With DFT-LDA, we obtain for CdAlBr$_5$ [Immm, no. 71] a volume per atom of 28.7 A^3/atom.
With PET-OMAD-S (machine-learned potential), we obtain for Cd3Zn5Se4Te4 [R3m] (-2.25% uniaxial strain along [0001], other dimensions held) a strain energy of 4.093 meV/atom and a stress along the uniaxial loading direction (positive for tension) of -2.176 GPa.